{"formula": "Cu2Bi2O2SSe", "sg": "P4mm", "case": "-2.4% uniaxial strain along [001]", "xc": "r²SCAN+D3(BJ)", "volume [Å³ per atom]": 16.2}
{"formula": "triclinic GaPTe2Se2", "sg": "No. 1", "xc": "DFT-r2SCAN", "density ρ [g/cm3]": 4.659, "average nearest-neighbor distance [Å]": 2.346, "a-axis length [Å]": 6.092, "unit-cell edge length b [Å]": 6.110, "unit-cell parameter c [Å]": 6.367, "⟨dNN⟩ (Te site, 2-fold coordination) [Å]": 2.559}
{"formula": "monoclinic Li3Au3HF5", "sg": "No. 8", "xc": "SevenNet-l3i5+D3(BJ) (machine-learned potential)", "remark": "doubtful: the cell and its end members may not have kept one structure", "mixing energy relative to LiAuH2 and LiAuF2 in the R-3m structure [meV atom⁻¹]": -52.66}
{"formula": "tetragonal silver copper aluminum selenide AgCuAl2Se4", "sg": "No. 121", "xc": "DFT-PBEsol", "remark": "doubtful", "static εr": 10.3}
{"formula": "WTa", "sg": "Fd-3m", "xc": "DFT-r2SCAN", "density ρ [g/cm3]": 18.07, "average nearest-neighbor distance [Å]": 2.792, "a-axis length [Å]": 6.448, "⟨dNN⟩ (Ta site, 8-fold coordination) [Å]": 2.792}
{"formula": "MgCdZn2S4", "sg": "R3m", "case": "-2.4% uniaxial strain along [11-20]", "xc": "DFT-HSE06", "theoretical energy band gap [eV]": 2.72}
{"formula": "rhombohedral scandium tantalum carbide ScTaC2", "sg": "No. 166", "xc": "DFT-r2SCAN", "phonon-limited basal-plane resistivity at 300 K [uOhm cm]": 18.28, "ρc (phonon-limited, 300 K) [uOhm cm]": 18.88, "electron-phonon coupling constant λ": 0.254, "electron mean free path at 300 K [nm]": 15.18}
{"formula": "rhombohedral ordered In0.2Ga0.8P0.6Sb0.4", "sg": "No. 160", "case": "under biaxial strain of +1.5% in the (0001) plane", "xc": "DFT-PBEsol", "volume [Å³ per atom]": 25.0}
{"formula": "tetragonal magnesium zinc oxide Mg5ZnO6", "sg": "No. 123", "case": "under biaxial strain of +2% in the (001) plane", "xc": "DFT-HSE06", "theoretical energy band gap [eV]": 4.67}
{"formula": "tetragonal TaAu4 intermetallic", "sg": "No. 87", "xc": "WC", "volume [Å³ per atom]": 17.0}
{"formula": "GaAlNAs", "sg": "P2221", "case": "+2% biaxial strain in the (010) plane", "xc": "DFT-HSE06", "theoretical energy band gap [eV]": 0.00}
{"formula": "trigonal CV2", "sg": "No. 164", "case": "+3% [0001] uniaxial strain", "xc": "DFT (LDA)", "density of electronic states g(E) within roughly 0.2 eV on either side of the Fermi level [states/eV per atom]": 0.536, "E_strained − E_unstrained [meV atom⁻¹]": 12.28, "uniaxial tensile stress (negative in compression) [GPa]": 12.63}
{"formula": "orthorhombic ordered TiRh2Si0.5Ge0.5", "sg": "No. 65", "xc": "LDA (VWN)", "density of electronic states g(E) within roughly 0.4 eV on either side of the Fermi level [states/eV per atom]": 0.564}
{"formula": "monoclinic scandium vanadium oxide ScVO4", "sg": "No. 13", "case": "-0.8% [010] uniaxial strain", "xc": "PET-MAD-S 1.6+D3(BJ) (machine-learned potential)", "E_strained − E_unstrained [meV atom⁻¹]": 0.282, "uniaxial tensile stress (negative in compression) [GPa]": -1.149}
{"formula": "TiNbNi2Zn2", "sg": "P-3m1", "case": "-2% uniaxial strain along [1-100]", "xc": "r²SCAN+rVV10", "density of electronic states g(E) within roughly 0.2 eV on either side of the Fermi level [states/eV per atom]": 0.411, "E_strained − E_unstrained [meV atom⁻¹]": 4.381, "uniaxial tensile stress (negative in compression) [GPa]": -5.322}
{"formula": "NbMoW", "sg": "Imma", "xc": "vdW-DF2", "density of electronic states g(E) within roughly 0.2 eV on either side of the Fermi level [states/eV per atom]": 1.276}
{"formula": "tetragonal magnesium thallium selenide MgTl2Se4", "sg": "No. 111", "xc": "DFT-PBEsol", "softest optical mode frequency at q = 0 (negative if unstable) [cm-1]": 35.43, "mean phonon thermal conductivity κph at a temperature of 300 K [W m⁻¹ K⁻¹]": 2.443, "κL perpendicular to c at 300 K [W m⁻¹ K⁻¹]": 2.811, "direction-averaged lattice contribution to the thermal conductivity at 300 K with every element isotopically pure [W m⁻¹ K⁻¹]": 2.467}
{"formula": "orthorhombic rubidium scandium chloride RbSc2Cl7", "sg": "No. 65", "xc": "r²SCAN+D3(BJ)-ATM", "remark": "without LO-TO splitting", "ω_max(Γ) [cm-1]": 307}
{"formula": "hcp Ru", "sg": "No. 194", "case": "-1.5% [0001] uniaxial strain", "xc": "EAM (force field)", "E_strained − E_unstrained [meV atom⁻¹]": 5.177, "uniaxial tensile stress (negative in compression) [GPa]": -8.147}
{"formula": "MnIr2Al3", "sg": "P4/mmm", "xc": "DFT-r2SCAN", "remark": "doubtful", "heat of formation [eV atom⁻¹]": -0.79}
{"formula": "tetragonal ordered CdSn0.5Si0.5As2", "sg": "No. 121", "case": "+2.4% [100] uniaxial strain", "xc": "DFT-r2SCAN", "unit-cell parameter c [Å]": 12.20, "density ρ [g/cm3]": 5.308, "average nearest-neighbor distance [Å]": 2.483, "shortest bond length from As to its first coordination sphere [Å]": 2.388, "longest As–neighbour distance in the first coordination sphere [Å]": 2.677, "mean lateral strain ε_lat [%]": -0.842}
{"formula": "monoclinic CSi4", "sg": "No. 12", "xc": "DFT (LDA)", "density of electronic states g(E) within roughly 0.2 eV on either side of the Fermi level [states/eV per atom]": 0.096}
{"formula": "monoclinic Pb7Sn3 intermetallic", "sg": "No. 12", "case": "under biaxial strain of +2% in the (001) plane", "xc": "DFT (LDA)", "theoretical energy band gap [eV]": 0.00}
{"formula": "BeZnTe2", "sg": "Pmc21", "xc": "PET-MAD-S 1.6 (machine-learned potential)", "bulk modulus B0 [GPa]": 50}